{"compound": "Si(111) with one Si-H bond per outermost atom, of which 5.2 per nm² are converted to Si-Cl", "system": "recoil ejection of SiCl from the surface, single trajectory, recoil energy 8.998 eV, whole SiCl group kicked along the outward surface normal, 3 Si–Si bonds to the surface, group's Si atom 2.07 Å below the topmost atom, 1.15 nm² cell, 0 K", "method": "r²SCAN molecular dynamics", "restoring force on the SiCl group at t = 129.84 fs [eV/Å]": 0.33}